Computed values

Q: What does r²SCAN give for tetragonal AgSb2F11 [I4/mcm, No. 140]?
A: The bulk modulus divided by modulus of rigidity is 4.21, the longitudinal sound velocity is 3.06 km s⁻¹, the shear sound velocity is 1.30 km s⁻¹, the average acoustic velocity is 1.47 km s⁻¹, the Debye temperature θ_D is 175 K and the κ_L,min is 0.50 W/m-K.

Task: estimate the r²SCAN+rVV10 result for trigonal Ge2As2Te5 [P-3m1, No. 164].
Answer: occupation n_4p per As atom 3.0, centroid of the occupied As 4p PDOS (E_VBM = 0) -4.28 eV, occupation n_5s per Te atom 1.8, centroid of the occupied Te 5s PDOS (E_VBM = 0) -11.36 eV, occupation n_5p per Te atom 4.1 and centroid of the occupied Te 5p PDOS (E_VBM = 0) -3.00 eV

Q: What does r²SCAN give for tetragonal FeNi2AuN [P4/mmm, No. 123]?
A: The magnetization M is 0.00 μ_B/atom.

Q: What does r²SCAN give for cubic LaYRuPd [F-43m, No. 216]?
A: The intensity reflection coefficient at 450 nm is 48 %, the intensity reflection coefficient at 550 nm is 52 %, the intensity reflection coefficient at 633 nm is 56 % and the intensity reflection coefficient at 650 nm is 57 %.

Task: estimate the r²SCAN result for tetragonal Sc2Rh4InGa [P4/mmm, No. 123].
Answer: modulus of elasticity in shear 84.8 GPa, Young's modulus E 219 GPa, Poisson ratio (ν) 0.29, mass density 9.16 g/cm^3, bulk modulus of elasticity 173 GPa and universal anisotropy index A^U 0.05

Task: estimate the r²SCAN result for cubic Rb2LiPuF6 [Fm-3m, No. 225].
Answer: magnetization M 0.50 μ_B/atom

Task: estimate the r²SCAN result for tetragonal Mg2Co5SnB2 [P4/mbm, No. 127].
Answer: electric field gradient (EFG) V_zz at boron nuclei -0.41 ×10²¹ V/m², asymmetry parameter η of the B EFG tensor 0.91, absolute value of eQV_zz/h at the boron nucleus 0.402 MHz and highest NQR transition frequency for B 0.227 MHz

Q: What does r²SCAN give for tetragonal WMn3Pt12 [P4/mmm, No. 123]?
A: The mean Bader effective charge Q_B of W is 1.45 e, the mean Bader effective charge Q_B of Mn is 1.12 e and the mean Bader effective charge Q_B of Pt is -0.40 e.

Q: What does r²SCAN+rVV10 shifted to the HSE06 gap give for rhombohedral Tl3Er3ZrSe8 [R-3m, No. 166] (remark: 4f levels left out)?
A: The theoretical offset of the absorption onset above the band gap is 0.97 eV, the direct optical absorption onset E_onset at 10 μm⁻¹ is 2.57 eV, the optical absorption coefficient for vertical transitions at a wavelength of 589 nm is 0.49 per μm and the ideal PCE at 0.5 μm absorber thickness (direct transitions only) is 11.3 %.

Task: estimate the r²SCAN+rVV10 result for tetragonal Cs2Ag2Br5 [P4/mmm, No. 123].
Answer: width of the hyperbolic region 0.79 eV and average interband contribution to Im(ε) in the 800–2500 nm range 2.3

Task: estimate the r²SCAN result for tetragonal V2Pt3Zn [P4/mmm, No. 123].
Answer: elastic constant C11 412 GPa, elastic constant C12 52.6 GPa, elastic constant C13 146 GPa, elastic constant C33 331 GPa, elastic constant C44 121 GPa and elastic constant C66 67.7 GPa

Q: What does r²SCAN give for YGe3 [Cmcm]?
A: The ρλ along the worst axis is 41.3 ×10⁻¹⁶ Ω m².

Task: estimate the r²SCAN result for ZrTiNb [Pm].
Answer: occupation n_4d per Zr atom 3.2, mean energy of the filled zirconium 4d states measured from the Fermi level -1.45 eV, occupation n_3d per Ti atom 2.8, mean energy of the filled titanium 3d states measured from the Fermi level -1.16 eV, occupation n_4d per Nb atom 4.3 and mean energy of the filled niobium 4d states measured from the Fermi level -1.65 eV

Q: What does r²SCAN give for monoclinic Sr2Ru3O8 [C2/m, No. 12]?
A: The modulus of elasticity in shear is 30.5 GPa, the Young's modulus E is 84.7 GPa, the Poisson ratio (ν) is 0.39, the mass density is 5.60 g/cm^3, the bulk modulus of elasticity is 124 GPa and the universal anisotropy index A^U is 4.6.

Task: estimate the r²SCAN result for rhombohedral Sc3Cu2Al7 [R-3m, No. 166].
Answer: electric field gradient (EFG) V_zz at copper nuclei -0.55 ×10²¹ V/m², asymmetry parameter η of the Cu EFG tensor 0.00, absolute value of eQV_zz/h at the copper nucleus 2.94 MHz and highest NQR transition frequency for Cu 1.47 MHz

Task: estimate the r²SCAN+rVV10 shifted to the HSE06 gap result for tetragonal K2TlVSe4 [I-42m, No. 121].
Answer: zero-frequency electronic refractive index 2.54, electronic part of the relative permittivity (ε_el) 6.45, real refractive index (589 nm) 3.03, birefringence Δn at long wavelengths 0.446, optical anisotropy Δn (589 nm) 0.869 and direct optical absorption onset E_onset at 1 μm⁻¹ 2.19 eV

Q: What does r²SCAN give for Hf4AuSiC2 [P-6m2]?
A: The occupation n_5d per Hf atom is 2.9, the mean energy of the filled hafnium 5d states measured from the Fermi level is -3.10 eV, the occupation n_5d per Au atom is 9.5, the mean energy of the filled gold 5d states measured from the Fermi level is -4.86 eV, the occupation n_3p per Si atom is 2.8 and the mean energy of the filled silicon 3p states measured from the Fermi level is -2.93 eV.

Task: estimate the r²SCAN result for tetragonal Ta4GaP [P4/mcc, No. 124].
Answer: real part of the dielectric constant at a wavelength of 633 nm 5.4 and Im(ε) at 633 nm 28

Q: What does r²SCAN+rVV10 give for monoclinic Np(HF2)F4 [C2/m, No. 12]?
A: The unsigned on-site spin magnetic moment (Np, w/ SOC) is 1.62 Bohr magnetons and the net spin magnetisation including spin-orbit coupling is 1.88 μB per formula unit.

Task: estimate the r²SCAN result for orthorhombic La3Y2Sc [Cmmm, No. 65].
Answer: mean Bader effective charge Q_B of La 0.23 e, mean Bader effective charge Q_B of Y 0.05 e and mean Bader effective charge Q_B of Sc -0.81 e

Task: estimate the r²SCAN result for orthorhombic NiIr3 [Cmmm, No. 65].
Answer: m(Ni) 1.07 Bohr magnetons

Q: What does r²SCAN give for orthorhombic Ti5NbAl6 [Immm, No. 71]?
A: The mean Bader effective charge Q_B of Ti is 0.82 e, the mean Bader effective charge Q_B of Nb is -0.31 e and the mean Bader effective charge Q_B of Al is -0.63 e.

Q: What does r²SCAN give for orthorhombic LaMgAg2 [Amm2, No. 38]?
A: The imaginary part of the interband dielectric function at 0.5 eV is 68, the imaginary part of the interband dielectric function at 0.75 eV is 45, the imaginary part of the interband dielectric function at 1 eV is 35, the imaginary part of the interband dielectric function at 1.25 eV is 32, the imaginary part of the interband dielectric function at 1.5 eV is 21 and the imaginary part of the interband dielectric function at 2 eV is 12.

Q: What does r²SCAN give for monoclinic NaAlSeS [Cc, No. 9]?
A: The electric field gradient (EFG) V_zz at sodium nuclei is 1.05 ×10²¹ V/m², the asymmetry parameter η of the Na EFG tensor is 0.11, the absolute value of eQV_zz/h at the sodium nucleus is 2.63 MHz, the highest NQR transition frequency for Na is 1.32 MHz, the electric field gradient (EFG) V_zz at aluminum nuclei is 1.18 ×10²¹ V/m² and the asymmetry parameter η of the Al EFG tensor is 0.08.